Simulation summary

Q: What does DFT (r2SCAN) give for AgSc(SeO4)2 in C2/m?
A: The electron effective mass is 0.59 m_0.